* TiZn2Si in C2/m: r2SCAN+D3(BJ)-ATM N(E) within ~0.4 eV of E$_F$ 0.306 states/eV per atom
* tetragonal MnNi in P4/mmm, with the lattice vectors of MnCu: HSE06 (remark: doubtful: the cells may be in different spin or electronic states, so their differences needn't come from the stated change) N(E) within ~0.4 eV of E$_F$ 0.384 states/eV per atom, spin polarization near the Fermi level -20.20 %, frequency of the highest optical mode at Γ in the computed cell 228.4 cm-1, largest on-site spin moment 4.478 Bohr magnetons
* monoclinic GaZrN$_2$ in C2/m: r²SCAN N(E) within ~0.4 eV of E$_F$ 0.238 states/eV per atom
* monoclinic AgAl$_5$ in C2/m: optPBE-vdW N(E) within ~0.4 eV of E$_F$ 0.387 states/eV per atom
* MgLa2TlN in P4/mmm: HSE06 N(E) within ~0.4 eV of E$_F$ 0.257 states/eV per atom
* Pd6CuAu2Zn3 in Cmmm, at 20 GPa: HSE06 N(E) within ~0.4 eV of E$_F$ 0.183 states/eV per atom
* monoclinic TaNbPt$_2$S$_6$Se$_2$ in Cm: rMS-RPBEl N(E) within ~0.4 eV of E$_F$ 0.400 states/eV per atom
* trigonal Ti$_5$HfN$_6$ in P-3m1: vdW-DF3-opt1 N(E) within ~0.4 eV of E$_F$ 0.391 states/eV per atom
* rhombohedral B$_7$P$_2$N$_3$Sb$_2$ in R3m: r²SCAN N(E) within ~0.4 eV of E$_F$ 0.134 states/eV per atom
* trigonal In$_3$Al$_3$N$_2$As$_4$ in P3m1: N12 N(E) within ~0.4 eV of E$_F$ 0.066 states/eV per atom
* tetragonal Ba$_3$Ti$_2$S$_6$ in I4/mmm, ε$_{biax}$ = +0.5% in the (001) plane: PBEsol N(E) within ~0.4 eV of E$_F$ 0.626 states/eV per atom, spin polarization near the Fermi level 10.83 %, largest on-site spin moment 0.125 Bohr magnetons, energy difference ΔE with respect to the unstrained lattice 0.524 meV atom⁻¹, mean in-plane stress σ$_∥$ (positive = tensile) 0.731 GPa
* orthorhombic Ti$_2$NbNi in Cmmm: WC N(E) within ~0.4 eV of E$_F$ 1.184 states/eV per atom
* tetragonal Hf$_4$TaW$_3$Si$_4$ in I-42m: LDA N(E) within ~0.4 eV of E$_F$ 0.493 states/eV per atom
* rhombohedral Pt$_3$TeS$_4$Se in R3: rVV10 N(E) within ~0.4 eV of E$_F$ 0.209 states/eV per atom, VRH shear modulus G 32.47 GPa, VRH Young's modulus 80.62 GPa, elastic constant C$_{11}$ 170.6 GPa, elastic constant C$_{12}$ 53.80 GPa, elastic constant C$_{13}$ 32.39 GPa
* monoclinic ordered Ta$_{0.5}$Nb$_{0.5}$Pd$_2$ in C2/m: PBEsol N(E) within ~0.4 eV of E$_F$ 0.617 states/eV per atom, frequency of the highest optical mode at Γ in the computed cell 221.5 cm-1, TaPd$_2$–NbPd$_2$ mixing energy (Immm endmembers as reference) 0.652 meV atom⁻¹
* rhombohedral Cu$_3$AsSe$_3$S in R3m: PBEsol N(E) within ~0.4 eV of E$_F$ 0.456 states/eV per atom, VRH shear modulus G 21.37 GPa, VRH Young's modulus 58.58 GPa, frequency of the highest optical mode at Γ in the computed cell 310.0 cm-1, Cu$_3$AsS$_4$–Cu$_3$AsSe$_4$ mixing energy (P-43m endmembers as reference) 3.676 meV atom⁻¹, VRH Poisson's ratio 0.370
* monoclinic Fe$_6$IrRh$_2$Au$_3$ in C2/m: optB86b-vdW N(E) within ~0.4 eV of E$_F$ 0.851 states/eV per atom, spin polarization near the Fermi level -35.97 %, largest on-site spin moment 2.910 Bohr magnetons
* orthorhombic TiGe in Cmcm: LDA N(E) within ~0.4 eV of E$_F$ 0.566 states/eV per atom
* tetragonal Ca$_8$CdPd$_3$ in P422: r2SCAN+D3(BJ)-ATM N(E) within ~0.4 eV of E$_F$ 0.660 states/eV per atom
* tetragonal Y$_2$Ag$_3$AuIn$_2$ in P-4m2: TM N(E) within ~0.4 eV of E$_F$ 0.359 states/eV per atom, YAg$_2$In–YAu$_2$In mixing energy (Fm-3m endmembers as reference) -5.452 meV atom⁻¹
* monoclinic NiPt$_5$Cu$_4$Ga$_2$ in C2/m: BEEF-vdW N(E) within ~0.4 eV of E$_F$ 0.477 states/eV per atom, Ni$_3$Cu$_2$Ga–Pt$_3$Cu$_2$Ga mixing energy (Cmmm endmembers as reference) -1.943 meV atom⁻¹
* Ba2Pt2ZnCd in C2/m: r2SCAN+SOC N(E) within ~0.4 eV of E$_F$ 0.436 states/eV per atom
* Ag4Al3 in Immm: r²SCAN N(E) within ~0.4 eV of E$_F$ 0.240 states/eV per atom
* monoclinic VCu$_4$ in C2/m: PBEsol (remark: not the ground state) N(E) within ~0.4 eV of E$_F$ 0.759 states/eV per atom, VRH shear modulus G 60.46 GPa, VRH Young's modulus 161.7 GPa, frequency of the highest optical mode at Γ in the computed cell 275.5 cm-1, largest on-site spin moment 1.222 Bohr magnetons, VRH Poisson's ratio 0.337